First-principles data

Q: What does SevenNet-l3i5 (machine-learned potential) give for orthorhombic ordered Al0.5In0.5P0.25As0.75 in Amm2, #38?
A: The S-wave velocity of the polycrystalline material is 2.574 km s⁻¹ and the Debye characteristic temperature from elastic data is 289.8 K.

Q: What does DFT (LDA) give for the C_{N} defect in orthorhombic Al1 As1 Ga1 N1 in Pmm2, #25 (12.5% C)?
A: The electronic DOS in a window of about ±0.4 eV centered on the Fermi energy is 0.182 states/eV per atom.

Task: estimate the DFT-PBEsol result for the (100) surface of RuAsN in Pmn21 (5.7 Å film).
Answer: E_vac − E_F 4.72 eV

Task: estimate the PET-OMAD-S (machine-learned potential) result for In2Al2AsP2Sb in Pm.
Answer: compression modulus 61 GPa

Q: What does vdW-DF-cx give for hexagonal magnesium diboride?
A: The electronic DOS in a window of about ±0.2 eV centered on the Fermi energy is 0.229 states/eV per atom and the mean Fermi speed is 8.484 10⁵ m/s.

Task: estimate the PW91 result for Y2Sc3N5 in I4/mmm (remark: doubtful: it includes the strain energy of another functional's geometry).
Answer: formation energy -2.07 eV per atom

Q: What does AM05 give for the tetragonal Bi1 Nb1 (110) surface in I41md, #109 (5.5 Å film)?
A: The theoretical energy gap is 0.00 eV.

Q: What does SCAN give for Li4Zn4As3P in P-43m?
A: The mean atomic volume is 16.6 Å^3/atom.

Q: What does DFT-PBE give for a neutral Te-on-Al antisite (site 1 of 2) in defect chalcopyrite CdAl2Te4 in I-4 (35-atom cell)?
A: The largest local spin magnetic moment μ_spin is 0.219 μB.

Task: estimate the DFT-PBE result for the orthorhombic ordered Ta0.5Nb0.5WMo (010) surface in Amm2, #38 (9.0 Å film).
Answer: E_vac − E_F 4.66 eV

Task: estimate the PBE+D3(BJ) result for a two-dimensional structure of monoclinic Ge1 Se6 Sn2 in C2/m, #12 (3 layers).
Answer: cleavage energy 0.38 J/m²

Task: estimate the vdW-DF-C09 result for tetragonal Mo1 O10 Si1 V2 in P-4, #81 (remark: doubtful).
Answer: effective mass of electrons 1.95 m0